Simulation summary

When neutral interstitial W in monoclinic WAs2 (C2/m) (periodic cell with 36 atoms) is calculated with DFT-PBEsol, the N(E) within ~0.4 eV of EF is 0.430 states/eV per atom.
We ran DFT-HSE06 on monoclinic NbNi2Al5 (C2/m) and found that its N(E) within ~0.4 eV of EF is 0.221 states/eV per atom.
We ran OFR2 on Nb4ZnAlC2 (P-6m2) and found that its N(E) within ~0.4 eV of EF is 0.445 states/eV per atom.
We ran HISS on a Cd-on-Ni substitution in CsCl-type NiAl (1-in-16 replacement) and found that its N(E) within ~0.4 eV of EF is 0.270 states/eV per atom.
When monoclinic Sr2Au2Sb (C2/m) is calculated with DFT-HSE06, the N(E) within ~0.4 eV of EF is 0.389 states/eV per atom.
When neutral Zr on the Y site in triclinic Y2Zr2N3 (P-1) (periodic cell with 35 atoms) is calculated with DFT (LDA), the N(E) within ~0.4 eV of EF is 0.380 states/eV per atom.
We ran r2SCAN+rVV10 on a Ni-on-Cu substitution in cubic YbPdCu4 (F-43m) (1-in-16 replacement) and found that its N(E) within ~0.4 eV of EF is 2.326 states/eV per atom.
When cubic SnPtGe (F-43m) is calculated with HSEsol, the N(E) within ~0.4 eV of EF is 0.333 states/eV per atom.
We ran DFT-HSE06 on Ba2C2Cl (C2/c) (remark: doubtful: the average over energy may be far from the value at the Fermi level itself, and can even change the other way) and found that its N(E) within ~0.4 eV of EF is 0.319 states/eV per atom.
We ran DFT-r2SCAN on a Ni-on-Pt substitution in tetragonal Ba2PtZn3Ga4 (P-4m2) (1-in-4 replacement) and found that its N(E) within ~0.4 eV of EF is 0.467 states/eV per atom.
When hexagonal Sc3Co2Zn3 (P-62m) is calculated with DFT-r2SCAN, the N(E) within ~0.4 eV of EF is 0.782 states/eV per atom.
When ZrCu6Ga6 (C2/m) is calculated with DFT-HSE06, the N(E) within ~0.4 eV of EF is 0.204 states/eV per atom.